With DFT (PBEsol), we obtain for Ni5CuAl4 [P4/mmm] an average volume per atom of 11.5 Å3/atom.
With DFT (PBEsol), we obtain for ScAlN2 [R-3m] an elastic stiffness constant C13 of 91.73 GPa, an elastic stiffness constant C33 of 525.6 GPa, an elastic stiffness constant C44 of 156.7 GPa, a ν_VRH of 0.210, a v_L (polycrystal) of 10.34 km s⁻¹ and a transverse elastic wave velocity in the polycrystal of 6.261 km s⁻¹.
With DFT-LDA, we obtain for Pb2TiS3Se3 [P3m1] an elastic stiffness constant C33 of 36.65 GPa, an elastic stiffness constant C44 of 4.12 GPa and a ν_VRH of 0.352.
With rigid-ion Morse (force field), we obtain for TiGeO4 [I-4m2] a lowest q = 0 optical phonon frequency ν_opt (minus sign if imaginary) of 249.8 cm^-1.
With HSE06 hybrid DFT, we obtain for chromium tetraboride [Immm] (+0.8% (001) biaxial strain) a calculated band gap E_g of 0.00 eV.
With DFT-LDA, we obtain for Zr2FeRh [P4/mmm] a calculated band gap E_g of 0.00 eV.
With B3LYP, we obtain for AlGa3Te6 [P1] a calculated band gap E_g of 1.67 eV.
Calculations on KZnP [P4/nmm] with r2SCAN meta-GGA yield a lattice thermal conductivity (κ_xx + κ_yy + κ_zz)/3 at 300 K of 3.876 W m-1 K-1 and an average κ_L at 300 K (isotopically pure) of 3.925 W m-1 K-1.
With DFT-LDA, we obtain for Cd2MnI2Cl4 [C2/m] a calculated band gap E_g of 1.55 eV.
Calculations on Na2BeGeSe2S2 [C2] with DFT-LDA yield an average volume per atom of 21.0 Å3/atom.
Calculations on VMo3Ga2C2 [P3m1] with SevenNet-l3i5 (machine-learned potential) yield a G_H of 57.67 GPa, a Young's modulus E in the Hill approximation of 156.7 GPa, an elastic stiffness constant C11 of 243.3 GPa, an elastic stiffness constant C12 of 130.4 GPa, an elastic stiffness constant C13 of 165.1 GPa and an elastic stiffness constant C33 of 272.1 GPa.
With r2SCAN meta-GGA, we obtain for GePb2Te3 [P-3m1] (at 2 GPa) an average volume per atom of 30.7 Å3/atom.
Calculations on NiWF6 [R-3] with HSE12s yield a highest spin moment of any atom of 1.839 Bohr magnetons.
With MACE-MPA-0+D3(BJ) (machine-learned potential), we obtain for TiSnS4 [P-3m1] (+2.25% (0001) biaxial strain) a ΔE vs. the undeformed cell of 10.44 meV per atom and an avg. in-plane stress (+ = tension) of 3.519 GPa.
With HSE06 hybrid DFT, we obtain for LaAgTe2 [P212121] an average volume per atom of 33.2 Å3/atom.
Calculations on Sc3IrRh2Ga3 [P-62m] with r2SCAN meta-GGA yield a density of 8.296 g cm⁻³, a mean distance to the closest neighbouring atom of 2.669 Å, a unit-cell edge length a of 7.327 Å, a unit-cell parameter c of 3.195 Å and an average distance from the Ir site to its 9 nearest neighbors of 2.685 Å.
With HSE06 hybrid DFT, we obtain for CaSc2AlO [P4/mmm] an elastic stiffness constant C33 of 166.5 GPa, an elastic stiffness constant C44 of 66.62 GPa, a ν_VRH of 0.214, a v_L (polycrystal) of 7.340 km s⁻¹, a transverse elastic wave velocity in the polycrystal of 4.427 km s⁻¹ and a Debye temperature from elastic wave velocities of 553.0 K.
Calculations on SrIrCd2 [Cm] with DFT (PBEsol) yield an average DOS within approximately ±0.4 eV of the Fermi level of 0.517 states/eV per atom and a highest zone-center phonon frequency of the computed cell of 184.8 cm^-1.
Calculations on ScPdCuSn [F-43m] with BLYP yield a lowest q = 0 optical phonon frequency ν_opt (minus sign if imaginary) of 80.43 cm^-1.
With r2SCAN meta-GGA, we obtain for magnesium cyanamide [P63/mmc] a unit-cell edge length a of 3.262 Å, a unit-cell parameter c of 9.421 Å, a density of 2.460 g cm⁻³, a mean distance to the closest neighbouring atom of 1.467 Å, a distance from carbon to the closest atom in its first coordination shell of 1.223 Å and a distance from C to its farthest first-shell neighbor of 1.223 Å.
With HSE06 hybrid DFT, we obtain for Ba2TlIO6 [R-3] a calculated band gap E_g of 3.09 eV.
With GFN1-xTB (tight binding), we obtain for Zr3S2Se4 [P-3m1] (-1% (0001) biaxial strain) (remark: doubtful: it relaxed to a cell whose proportions differ from the given one's by over 8%; without LO-TO splitting) a highest phonon wavenumber at q = 0 (without LO–TO splitting) of 277 cm^-1.
With HSE03, we obtain for titanium monoboride [Cmcm] a calculated band gap E_g of 0.00 eV. When TiB (Pnma) is measured, the band gap is 0 eV (a metal, no gap).
With r2SCAN meta-GGA, we obtain for In4PAs2Sb [P-42m] a formation enthalpy of -0.32 eV/atom.